Computed values

compound & symmetry & case & theory & remark & cleavage energy [J/m²] \\
\hline
InGaSeTe & R3m & sheet, 3 layers & DFT-LDA & - & 0.19 \\
ordered BiSbSe0.5S1.5Te & Pm & ultrathin sheet, number of layers: 1 & PBE+D3(BJ) & - & 0.37 \\
Bi3SbTe6 & Cm & ultrathin sheet, 2 layers thick & PBE+D3(BJ) & - & 0.45 \\
matlockite-type bismuth(III) oxybromide & - & ultrathin sheet, 2 layers thick & rVV10 & - & 0.38 \\
CuSnO2 & P4mm & sheet, 2 layers & PBE+D3 & - & 0.49 \\
BiSb5Te9 & Cm & sheet, 1 layer & r2SCAN+D3(BJ) & - & 0.32 \\
ordered InSe0.5S0.5 & P-3m1 & ultrathin sheet, 2 layers thick & r2SCAN+D4 & - & 0.21 \\
ordered AlSe0.5S0.5 & R3m & ultrathin sheet, 2 layers thick & PBE+D3(BJ) & - & 0.29 \\
BiSb3S3Te3 & Cm & ultrathin sheet, 2 layers thick & PBE+D3(BJ) & - & 0.50 \\
VOClBr & Imm2 & ultrathin sheet, 2 layers thick & PBE+D3(BJ) & - & 0.28 \\
H4SnN2F2 & C2/m & ultrathin sheet, number of layers: 1 & SevenNet-l3i5+D3(BJ) (machine-learned potential) & - & 0.52 \\
TaMoSe4 & Cm & ultrathin sheet, number of layers: 1 & MS2 & doubtful: it includes the strain energy of another functional's geometry & 0.01 \\